ZrRhAgSn (F-43m) by MACE-MPA-0 (machine-learned potential) → lowest optical phonon at the zone centre (negative if imaginary) 76.78 cm⁻¹
Sn2Cr3Te8 (C2/m) by MACE-MPA-0 (machine-learned potential) → lowest optical phonon at the zone centre (negative if imaginary) 34.24 cm⁻¹
Ti2VRuN4 (P-6m2) by PET-OMat-S (machine-learned potential) → lowest optical phonon at the zone centre (negative if imaginary) -136.9 cm⁻¹
SrB6 (strontium hexaboride) (Pm-3m), -1.5% uniaxial strain along [110] by DFT (PBEsol) → lowest optical phonon at the zone centre (negative if imaginary) 150.9 cm⁻¹
La5ScSb6 (C2/m) by PET-MAD-S 1.6 (machine-learned potential) → lowest optical phonon at the zone centre (negative if imaginary) 60.12 cm⁻¹
ZrWCr4 (Pmma) by PET-OMat-S (machine-learned potential) → lowest optical phonon at the zone centre (negative if imaginary) 100.8 cm⁻¹
rutile magnesium fluoride (P4_2/mnm) by DFT (r2SCAN) → lowest optical phonon at the zone centre (negative if imaginary) 84.50 cm⁻¹
Re3P (I-4) by DFT (PBEsol) → lowest optical phonon at the zone centre (negative if imaginary) -30.45 cm⁻¹
Zn4SSe2Te (P-4m2) by DFT (PBEsol) → lowest optical phonon at the zone centre (negative if imaginary) 54.54 cm⁻¹
CuCdAlO3 (Cm) by SevenNet-l3i5 (machine-learned potential) → lowest optical phonon at the zone centre (negative if imaginary) 25.50 cm⁻¹
Ta2Nb5 (I4/mmm) by PET-MAD-S 1.6 (machine-learned potential) → lowest optical phonon at the zone centre (negative if imaginary) 40.05 cm⁻¹
LaIrGaSi (Cmcm) by hybrid DFT (HSE06) → lowest optical phonon at the zone centre (negative if imaginary) 29.10 cm⁻¹